{"formula": "monoclinic Au8GaAl2", "sg": "C2/m", "xc": "DFT (r2SCAN)", "product of resistivity and electron mean free path along the least favourable axis [×10⁻¹⁶ Ω m²]": 20.7}